Calculated properties

At the r²SCAN level, a Ga atom (bonded to 4 O at 1.84 to 1.88 Å) (the lower in coupling of 2 such) in a-In-Ga-O (cation ratio In:Ga = 1:5) (defect-free, quenched sample 8) (remark: such values missed their lab check; a learned potential made the glass) shows a gallium-71 quadrupolar coupling C_Q of -15.9 MHz and an asymmetry η$_{Q}$ of the quadrupole coupling tensor of 0.61. At the r²SCAN level, a Ga atom (bonded to 5 O; 3.78 Å from the defect) at an O vacancy (charge 0; the missing O was bonded to 2 Ga and 1 Zn; nearest metals Ga at 1.6 Å, Ga at 1.7 Å, Zn at 2.6 Å, Ga at 3.0 Å and Ga at 3.3 Å) in a-Ga-Zn-O (cation ratio Ga:Zn = 5:1) (remark: such values missed their lab check; a learned potential made the glass) shows a gallium-71 quadrupolar coupling C_Q of 19.0 MHz and an asymmetry η$_{Q}$ of the quadrupole coupling tensor of 0.82.